First-principles data

When tetragonal Sc₅RhAg₄ (No. 123) is calculated with r²SCAN, the Sc 3d orbital occupancy per atom is 1.8, the DOS-weighted average of E − E_F over occupied Sc 3d states is -1.93 eV, the Rh 4d orbital occupancy per atom is 8.5, the DOS-weighted average of E − E_F over occupied Rh 4d states is -2.83 eV, the Ag 4d orbital occupancy per atom is 9.7 and the DOS-weighted average of E − E_F over occupied Ag 4d states is -5.39 eV.
When monoclinic Y₃Ir₇Si₄ (No. 12) is calculated with r²SCAN, the reflectance at 450 nm is 50 %, the reflectance at 550 nm is 50 %, the reflectance at 633 nm is 54 % and the reflectance at 650 nm is 54 %.
We ran r²SCAN+rVV10 on trigonal ZrTeSe (No. 156) and found that its plasma frequency is 0.59 eV, its r.m.s. Fermi speed is 2.61 ×10⁵ m/s, its interconnect figure of merit ρλ is 424 ×10⁻¹⁶ Ω m², its smallest intraband plasma frequency is 0.25 eV, its largest principal plasma frequency is 0.70 eV and its ρλ product along the best axis is 315 ×10⁻¹⁶ Ω m².
We ran HSE06 on monoclinic LaGd₃S₆ (No. 11) and found that its computed band gap is 1.88 eV.
We ran r²SCAN on monoclinic Ca₂Co₂CP₂ (No. 12) and found that its total magnetic moment per atom is 0.00 μB/atom.
When monoclinic Li₂NpTiS₄ (No. 10) is calculated with HSE06, the computed band gap is 0.16 eV.
When rhombohedral CoPd₂Au (No. 166) is calculated with HSE06, the computed band gap is 0.00 eV.
We ran r²SCAN on monoclinic ZrGeF₆ (No. 13) and found that its bandgap (r2SCAN, SOC not included) is 4.84 eV.
When Fe3N2 (Pbcm) is calculated with r²SCAN, the Fe 3d orbital occupancy per atom is 6.4, the DOS-weighted average of E − E_F over occupied Fe 3d states is -3.50 eV, the N 2p orbital occupancy per atom is 4.4 and the DOS-weighted average of E − E_F over occupied N 2p states is -5.60 eV.
We ran r²SCAN on orthorhombic LaPaS₃ (No. 62) and found that its Bader volume averaged over La sites is 20.8 Å^3, its Bader volume averaged over Pa sites is 21.4 Å^3 and its Bader volume averaged over S sites is 25.7 Å^3.
When YNiP (P63/mmc) is calculated with r²SCAN, the ε″ (interband, 3 eV) is 5.9 and the ε″ (interband, 5 eV) is 8.5.
When Tl3SbO7 (Cmcm) is calculated with r²SCAN, the ΔH_f is -1.03 eV/atom.